CaMgO₂ (Pnma)
functional: r2SCAN
ρ: 3.40 g/cm3
formation energy ΔE_cp relative to the most competing phases: 102 meV per atom
E_coh: 5.36 eV per atom

Sc3TaRu4 (I4/mmm), (001) surface
functional: r2SCAN
vacuum work function: 2.8 eV

LaMgNi₂ (Pmma), (001) facet, spin-restricted
functional: r2SCAN
vacuum work function: 3.5 eV

rhombohedral Bi₂Se₃
functional: HSE06
computed direct band gap: 0.82 eV
expt.: band gap 0.3 eV (rhombohedral, single crystal)

Mg₅Pd₆Sc (P2/m), (201̄) facet
functional: r2SCAN
remark: on (20−1), S next to Mg and Pd, H to Pd
E_ads(dissociated H₂S, adjacent fragments, r2SCAN): -1.46 eV

TlGa32Al15O72 (P3)
functional: r2SCAN
mean atomic volume: 9 Å3/atom

ordered CuGa₀.₅Al₀.₅Se₂ (I4̄)
functional: HSE06+D3
computed band-gap energy: 2.0 eV
expt.: CuGa0.5Al0.5Se2 (alloy): band gap 2.21 eV (single crystal, 10 K, from A exciton series, wavelength-modulated reflectivity)

Ge₁₅In₁₆RuTe₄₈ (P31m)
functional: HSE06
computed band-gap energy: 0.9 eV

BaLa₂Te₄ (Pnma)
functional: the study of doping limits (r2SCAN, against HSE06's band edges)
E_CBM − E_pin for n-type doping: -0.59 eV
p-type Fermi level limit above E_v: 0.31 eV

Bi₂O₅S (P1)
functional: HSE06
ΔE_f: -1.2 eV per atom

cubic Laves phase HfNi₂, (311) facet
functional: r2SCAN
remark: on (311), with the saddle 0.75 eV below the gas
energy barrier for dissociating gaseous NH₃ on the surface (r²SCAN): 0.00 eV

Au₂Sc (I4/mmm)
functional: r2SCAN+rVV10
ρ: 13.46 g/cm3
formation energy ΔE_cp relative to the most competing phases: -94 meV per atom
E_coh: 4.82 eV per atom
density of states at the Fermi energy: 0.33 per eV per atom